Compound, Symmetry, Method, Result
rhombohedral LaSbTi2O6, R3, PET-OMat-S (machine-learned potential), elastic constant C44 53.73 GPa; Poisson's ratio (Hill average) 0.304; longitudinal speed of sound in a polycrystal 5.288 km/s; transverse speed of sound in a polycrystal 2.807 km/s; elastic Debye temperature 398.4 K
tetragonal Cs3CuF5 (cesium copper fluoride), P4/mbm, MACE-MPA-0 (machine-learned potential), elastic constant C44 1.80 GPa; Poisson's ratio (Hill average) 0.378